Simulation summary

crystal & system & functional & remark & result \\
\hline
a-SiO$_{2}$ (4.1 OH/nm²) & reaction O-H* + WCl5 → O-WCl4* + HCl at a full inhibitor layer of acetic acid (bound by AcOH + OH* → C2H3O2* + H2O; 3.4 per nm²), less one molecule per cell,, 1.45 nm² cell & rev-vdW-DF2//r2SCAN+rVV10 & not checked against measurements; one patch of a glass that a learned potential made; the slab has a lower form & ΔE$_{rxn}$ (separated reactants → separated products) 0.02 eV \\
TiCl$_{4}$ on clean amorphous InGaZnO$_{4}$ & coverage 0.86 per nm², intact & r2SCAN+rVV10 & one small patch, and a learned potential made the glass & net charge of the adsorbed species by Bader partitioning -0.10 e; VL shift upon adsorption 0.22 eV \\